Calculated properties

intermetallic Fe$_{2}$Pd$_{6}$Cu in Fmmm, No. 69 was studied in r2SCAN meta-GGA, where its density of states within about 0.2 eV of the Fermi energy equals 0.533 states/eV per atom, its degree of spin polarisation around E$_{F}$ equals -55.39 %, its arithmetic mean of the Voigt and Reuss shear moduli equals 56.07 GPa, its Young's modulus E in the Hill approximation equals 152.1 GPa, its highest spin moment of any atom equals 3.531 μ_B and its isotropic Poisson ratio (VRH) equals 0.356.